r²SCAN predicts that ScRhGa₂ (space group Cmcm) has a C11 of 205 GPa, a C12 of 90.8 GPa, a C13 of 113 GPa, a C22 of 188 GPa, a C23 of 96.1 GPa and a C33 of 143 GPa.
r²SCAN predicts that ScTiNiSi2 (space group C2/m) has a C11 of 265 GPa, a C12 of 87.6 GPa, a C13 of 83.5 GPa, a C22 of 258 GPa, a C23 of 102 GPa and a C33 of 245 GPa.
r2SCAN+rVV10 predicts that BiCuP₂Se₆ (space group R3̄) has a C11 of 81.1 GPa, a C12 of 32.7 GPa, a C13 of 10.0 GPa, a C33 of 29.3 GPa, a C44 of 9.7 GPa and a C14 of -0.3 GPa.
r²SCAN gives Sr₂Al₃Ge (space group Pmm2) a C44 of 30.0 GPa, a C55 of 49.5 GPa and a C66 of 30.2 GPa.
r²SCAN gives Zr₆FeNi (space group Amm2) a C44 of 34.5 GPa, a C55 of 28.0 GPa and a C66 of 38.5 GPa.
r2SCAN+rVV10 predicts that AgGaTeSe (space group Cc) has a C44 of 23.4 GPa, a C55 of 22.2 GPa, a C66 of 12.5 GPa, a C15 of -2.3 GPa, a C25 of 2.9 GPa and a C35 of -0.1 GPa.
r²SCAN predicts that Sr₅Si₆ (space group Cmmm) has a C11 of 104 GPa, a C12 of 26.0 GPa, a C13 of 28.8 GPa, a C22 of 93.8 GPa, a C23 of 26.3 GPa and a C33 of 91.1 GPa.
r2SCAN+U gives KCr₃O₈ (space group C2/m) a C46 of 0.3 GPa.